## alpha-ZnP2
r2SCAN + spin-orbit coupling results
intrinsic a-axis thermopower at 900 K: -203 μV/K
thermopower S (undoped, c direction, 900 K): 391 μV/K

## Rh2BaSi9 [C2/c, No. 15]
r2SCAN + spin-orbit coupling results
remark: The undoped crystal's own electrons and holes change the coefficient by 10 μV/K or more up to 10¹⁹ per cm³ at 300 K, up to 10²⁰ at 600 K and up to 10²⁰ at 900 K, and the second set's often at heavier doping and lower temperature too. Those values hang on the gap, and on giving electrons and holes the same relaxation time. HSE06 gives these bands a gap of 0.33 eV
intrinsic S at T = 600 K along the principal axis with the smallest σ: 9 μV/K
intrinsic S at T = 900 K along the principal axis with the smallest σ: -18 μV/K

## SrBaTe4 [P4/nbm, No. 125]
r2SCAN + spin-orbit coupling results
remark: The undoped crystal's own electrons and holes change the coefficient by 10 μV/K or more up to 10¹⁸ per cm³ at 600 K and up to 10¹⁹ at 900 K, and the second set's often at heavier doping and lower temperature too. Those values hang on the gap, and on giving electrons and holes the same relaxation time. r2SCAN usually makes a gap too narrow. HSE06 gives these bands a gap of 0.94 eV
intrinsic a-axis thermopower at room temperature: -21 μV/K

## BaLiP [P6_3/mmc, No. 194]
r2SCAN + spin-orbit coupling results
intrinsic a-axis thermopower at 600 K: -341 μV/K
thermopower S (undoped, c direction, 600 K): -83 μV/K

## WAl2O6 [P4_2/mnm, No. 136]
r2SCAN + spin-orbit coupling results
S_undoped(900 K): -190 μV/K

## Ca2BaTe3 [P-3m1, No. 164]
r2SCAN + spin-orbit coupling results
thermopower S (undoped, c direction, 900 K): -211 μV/K

## Al3BC [P6_3/mmc, No. 194]
r2SCAN + spin-orbit coupling results
remark: The undoped crystal's own electrons and holes change the coefficient by 10 μV/K or more up to 10¹⁸ per cm³ at 600 K and up to 10¹⁹ at 900 K, and the second set's often at heavier doping and lower temperature too. Those values hang on the gap, and on giving electrons and holes the same relaxation time. r2SCAN usually makes a gap too narrow. HSE06 gives these bands a gap of 0.99 eV
intrinsic a-axis thermopower at room temperature: -346 μV/K
thermopower S (undoped, c direction, 300 K): -1019 μV/K

## Cu2Ba2O5 [Pna2_1, No. 33]
r2SCAN + spin-orbit coupling results
remark: The undoped crystal's own electrons and holes change the coefficient by 10 μV/K or more up to 10¹⁹ per cm³ at 900 K, and the second set's often at heavier doping and lower temperature too. Those values, of which some even have their sign reversed, hang on the gap, and on giving electrons and holes the same relaxation time. r2SCAN usually makes a gap too narrow; The holes are so heavy that they may hop rather than move in bands, which the calculation assumes
S_undoped(600 K): -570 μV/K

## Nb7LaO12 [P2_1/c, No. 14]
r2SCAN + spin-orbit coupling results
remark: The undoped crystal's own electrons and holes change the coefficient by 10 μV/K or more up to 10¹⁹ per cm³ at 600 K and up to 10²⁰ at 900 K, and the second set's often at heavier doping and lower temperature too. Those values hang on the gap, and on giving electrons and holes the same relaxation time. r2SCAN usually makes a gap too narrow
intrinsic S at room temperature along the principal axis with the smallest σ: -57 μV/K
intrinsic S at T = 600 K along the principal axis with the smallest σ: -199 μV/K
intrinsic S at T = 900 K along the principal axis with the smallest σ: -142 μV/K

## CaSr2BN3 [P4/mmm, No. 123]
HSE06 + spin-orbit coupling results
intrinsic a-axis thermopower at 900 K: -39 μV/K

## orthorhombic Sr2Si
r2SCAN + spin-orbit coupling results
remark: The undoped crystal's own electrons and holes change the coefficient by 10 μV/K or more up to 10¹⁸ per cm³ at 600 K and up to 10¹⁹ at 900 K, and the second set's often at heavier doping and lower temperature too. Those values, of which some even have their sign reversed, hang on the gap, and on giving electrons and holes the same relaxation time. r2SCAN usually makes a gap too narrow
thermopower S (undoped, c direction, 300 K): -660 μV/K

## BiAsSe3 [P2_1/m, No. 11]
HSE06 + spin-orbit coupling results
intrinsic Seebeck coefficient along the direction of highest electrical conductivity at 600 K: -12 μV/K
intrinsic Seebeck coefficient along the direction of highest electrical conductivity at 900 K: 33 μV/K

## Pd2Y3Si3 [Cmcm, No. 63]
HSE06 + spin-orbit coupling results
thermopower S (undoped, c direction, 300 K): 1 μV/K
thermopower S (undoped, c direction, 600 K): -1 μV/K
thermopower S (undoped, c direction, 900 K): -2 μV/K

## Hf2ZrSe6 [C2/m]
r2SCAN + spin-orbit coupling results
remark: The undoped crystal's own electrons and holes change the coefficient by 10 μV/K or more up to 10¹⁸ per cm³ at 600 K and up to 10¹⁹ at 900 K, and the second set's often at heavier doping and lower temperature too. Those values hang on the gap, and on giving electrons and holes the same relaxation time. r2SCAN usually makes a gap too narrow. HSE06 gives these bands a gap of 0.77 eV
Seebeck coefficient α without doping (second most conductive axis, T = 900 K): -5 μV/K

## MoMgN2 [P6_3/mmc, No. 194]
r2SCAN + spin-orbit coupling results
remark: The undoped crystal's own electrons and holes change the coefficient by 10 μV/K or more up to 10¹⁸ per cm³ at 900 K, and the second set's often at heavier doping and lower temperature too. Those values hang on the gap, and on giving electrons and holes the same relaxation time. r2SCAN usually makes a gap too narrow. HSE06 gives these bands a gap of 1.24 eV
intrinsic a-axis thermopower at 600 K: 12 μV/K
intrinsic a-axis thermopower at 900 K: 2 μV/K

## LaCuOS [P4/nmm]
r2SCAN + spin-orbit coupling results
S_undoped(900 K): -466 μV/K